DFT results

r²SCAN gives Ga6Ir5Rh [Cmmm, no. 65] an interband ε_2 averaged over 800–2500 nm of 24. r2SCAN+rVV10 predicts that C18H16O5S [P-1] has a formation energy of -0.2 eV/atom.